Calculated properties

Task: estimate the ωB97M-V//r2SCAN+rVV10 result for the etch reaction 1/2 Ga2O3(s) + 3 CF3COOH(g) → Ga(CF3COO)3(g) + 1.5 H2O(g) of bulk solid Ga₂O₃ in C2/m (remark: only r2SCAN+rVV10 has a lab check's verdict).
Answer: overall reaction energy per atom removed 0.77 eV

Task: estimate the HSE06 ΔSCF on r2SCAN+rVV10 geometries result for a surface O atom (bonded to H and Hf, and to Si of the adsorbate; 0.1 Å below the adsorbate-free surface's top heavy atom; one of 2 alike) beside intact adsorbed SiCl4 on HfO₂ (amorphous, 6.7 surface OH per nm²) (coverage 0.84 per nm²) (remark: its lab check passed, but had no case like this; one small patch, and a learned potential made the glass; at best metastable, as a reacted form is lower).
Answer: core-level O 1s binding energy (from the vacuum level of the adsorbate-free surface, calibrated to one measured line) 537.03 eV and core-level O 1s binding-energy shift (relative to the substrate's own line) 2.68 eV